DFT results

Cs2TeBrClF4 (P21/c)
functional: derived from HSE06, and from the study of self-trapping (r²SCAN, with the carrier's self-interaction removed)
computed bandgap minus the depth of the self-trapped hole (STH) level: 2.33 eV

InSiAsO6 (P312)
functional: r²SCAN+rVV10
electron density-of-states effective mass: 0.30 mₑ
hole DOS mass: 10.84 mₑ
smallest splitting between the lowest and next conduction bands near the conduction band minimum: 3.61 eV
minimum directional electron effective mass: 0.30 mₑ
effective electron mass m_n* in the direction of largest mass: 0.32 mₑ
magnitude of the exchange splitting of the conduction band edge: 0.00 eV